With r2SCAN+U, we obtain for trigonal Co1 Cs1 Ni2 O6 (No. 162) a shear modulus of 34 GPa and a Young's modulus of 87 GPa.